First-principles data

Compound	System	Method	Remark	Result
O at the Σ5 (001) twist grain boundary in fcc Ir	one solute atom per 0.74 nm²	DFT-r2SCAN	only its sign was checked against measurements	Rice-Wang change in the work of separation per solute atom (negative if embrittling) (solute left where the cleavage finds it) -2.00 eV; change in the work of separation per area (solute left where the cleavage finds it) -0.43 J/m²
Sn solute at the Σ11 (332)/[1-10] symmetrical tilt grain boundary of bcc Mo	solute coverage of one atom per 0.93 nm²	DFT-PBEsol	only its sign in r2SCAN was checked against measurements	Rice-Wang change in the work of separation per solute atom (negative if embrittling) (solute at its most stable site on either fracture surface) -1.90 eV